Simulation summary

* orthorhombic Al₄RuSc (space group Pmma): r²SCAN Sc 3d electron count per atom (filled states) 1.8, EF-referenced center of mass of the occupied Sc 3d partial DOS -1.86 eV, Ru 4d electron count per atom (filled states) 7.8, EF-referenced center of mass of the occupied Ru 4d partial DOS -2.63 eV, Al 3p electron count per atom (filled states) 2.2, EF-referenced center of mass of the occupied Al 3p partial DOS -3.44 eV
* CaAg6Cl8 (space group P-3): r²SCAN+rVV10 minimum silver–chlorine bond distance d_min 2.49 angstrom, minimum calcium–chlorine bond distance d_min 2.74 angstrom
* triclinic C₁₀H₁₂ClNO (space group P1̄): r²SCAN+rVV10 electron effective mass m* along a direction tilted 2° from the reciprocal axis a* 1.6 mₑ, electron effective mass at 9° from the normal to the ac plane 2.4 mₑ, electron effective mass me* at 2° from c 6.8 mₑ
* δ′-strontium metasilicate: r²SCAN energy offset between the first and second valence bands 0.00 eV
* monoclinic HgAg₂HF₆ (space group Pc): r²SCAN Vzz(H) 1.72 ×10²¹ V/m², H quadrupolar asymmetry parameter ηQ 0.04, absolute value of the nuclear quadrupole coupling constant of hydrogen 0.119 MHz, H NQR frequency ν_NQR (highest line) 0.090 MHz
* orthorhombic NiMg₂Ba (space group Cmcm): r²SCAN spectral width of the hyperbolic regime 0.00 eV, average imaginary part of the interband relative permittivity (800–2500 nm) 32
* monoclinic NiLa₂PN (space group P2₁/m): r²SCAN Vzz(Ni) 11.9 ×10²¹ V/m², Ni quadrupolar asymmetry parameter ηQ 0.01, absolute value of the nuclear quadrupole coupling constant of nickel 46.5 MHz, Ni NQR frequency ν_NQR (highest line) 23.3 MHz, Vzz(P) -2.27 ×10²¹ V/m², P quadrupolar asymmetry parameter ηQ 0.08
* triclinic Al₁₁Fe₄ (space group P1̄): r²SCAN mean Bader basin volume V_Bader of Fe 26.6 Å^3, mean Bader basin volume V_Bader of Al 8.8 Å^3
* hexagonal MnK₆Te₄ (space group P6₃mc): r²SCAN+rVV10 bulk/shear modulus ratio 2.16, longitudinal wave speed cL 2.99 km/s, transverse acoustic velocity 1.60 km/s, mean sound speed 1.79 km/s, TD 157 K, κ_min 0.30 W/(m K)
* Ru3PtGa4 (space group Pmmm): r²SCAN (ρλ)_max (worst transport axis) 16.7 ×10⁻¹⁶ Ω m²
* monoclinic Fe₂EuBr₈ (space group C2/m): HSE06 theoretical direct band gap 1.25 eV
* tetragonal Pt₂FeZr (space group P4/mmm): r²SCAN Im ε_inter at ħω = 0.5 eV 19, Im ε_inter at ħω = 0.75 eV 20, Im ε_inter at ħω = 1 eV 24, Im ε_inter at ħω = 1.25 eV 25, Im ε_inter at ħω = 1.5 eV 29, Im ε_inter at ħω = 2 eV 32
* monoclinic Cu₃Pb₂B₄O₁₁ (space group P2/c): r²SCAN shifted to the HSE06 gap optical absorption edge at 1 μm⁻¹ (direct transitions only) 3.99 eV, theoretical optical absorption onset relative to Eg 0.07 eV, optical absorption edge at 10 μm⁻¹ (direct transitions only) 4.17 eV, α at 589 nm (direct transitions only) 0.00 per μm, ideal solar cell efficiency η (thickness L = 0.5 μm, direct absorption) 0.0 %
* tetragonal MgCa₃Se₄ (space group P4/mmm): r²SCAN+rVV10 minimum magnesium–selenium bond distance d_min 2.78 angstrom, minimum calcium–selenium bond distance d_min 2.84 angstrom
* monoclinic Si₂NCl₅ (space group P2₁/c): r²SCAN + spin-orbit coupling r²SCAN bandgap including SOC 5.92 eV
* cubic nickel monoaluminide (NiAl) (space group P2₁3): r²SCAN optical absorption per unit volume of a small spherical particle in water between 400 and 700 nm 13 μm²/μm³, optical absorption per unit volume of a small spherical particle in water between 700 and 1350 nm 5.3 μm²/μm³